Computed values

AlSb [F-43m], coherent (111) twin boundary, rotational twin, periodic images 36 Å apart by HSE06 on r2SCAN geometries (remark: not checked against measurements; a shift away from the gap comes only from the repetition) -> calculated band gap narrowing 0.006 eV, valence band edge relative to the perfect crystal's 0.010 eV, conduction band edge relative to the perfect crystal's 0.005 eV